First-principles data

compound & space group & method & density of states at the Fermi level [per eV per atom] \\
\hline
YMnNi₄ & #216 & r2SCAN meta-GGA & 0.82 \\
UNi2In & Fm-3m & r2SCAN meta-GGA & 1.21 \\
La₂Ru₃Ge₅ & #72 & r2SCAN meta-GGA & 0.18 \\
HfMn₂Pt₉ & #123 & r2SCAN meta-GGA & 0.73 \\
LaY2Ir9 & R-3m & r2SCAN meta-GGA & 0.97 \\
Mn₅Pt₆Ga & #71 & r2SCAN meta-GGA & 0.28 \\
Ca3MgGa & Cmcm & r2SCAN meta-GGA & 0.62 \\
CaY₂ZrAs₄ & #10 & r2SCAN meta-GGA & 0.12 \\
Ir₃PtB₃ & #148 & r2SCAN meta-GGA & 0.26 \\
Sc₆Ni₂Ag & #71 & r2SCAN meta-GGA & 1.09 \\
Ba₃Sr₄In₄ & #71 & r2SCAN meta-GGA & 0.79 \\
Tb₅Ni₂In₄ & #55 & r2SCAN meta-GGA & 0.65 \\
Sc₅Zr₅Sb₆ & #38 & r2SCAN meta-GGA & 0.50 \\
Ni₂SbTe₂ & #194 & r²SCAN+rVV10 & 0.43 \\
Ni₂Ge & #59 & r2SCAN meta-GGA & 0.36 \\
Li₈BaAg₄ & #139 & r2SCAN meta-GGA & 0.37 \\
WSi & #198 & r2SCAN meta-GGA & 0.52 \\
Ni6Pt5Cu & Immm & r2SCAN meta-GGA & 1.13 \\
La2IrS5 & Pbam & r2SCAN meta-GGA & 0.41 \\
Sr5Pt2In & I4/mcm & r2SCAN meta-GGA & 0.33 \\
CaPt₆B₄ & #164 & r2SCAN meta-GGA & 0.28 \\
Lu₃Ir₂Ge₃ & #63 & r2SCAN meta-GGA & 0.34 \\
Mg₂IrBi & #123 & r2SCAN meta-GGA & 0.33 \\
KPu₂F₆ & #139 & r²SCAN+U & 0.69 \\
Ta6MnFe5 & Immm & r2SCAN meta-GGA & 0.67 \\
Y₂ScAl₂ & #127 & r2SCAN meta-GGA & 0.80 \\
Sc3RuCu2 & Cmmm & r2SCAN meta-GGA & 0.65 \\
Ca2Au5Ga2 & P4/mmm & r2SCAN meta-GGA & 0.32 \\
Sc4Co3Ga & P4/mmm & r2SCAN meta-GGA & 0.52 \\
Fe₁₅Co & #221 & r2SCAN meta-GGA & 0.70 \\
Ca₅Pt₂Bi & #140 & r2SCAN meta-GGA & 0.63 \\
La₂RhAu₃Al₄ & #115 & r2SCAN meta-GGA & 0.58 \\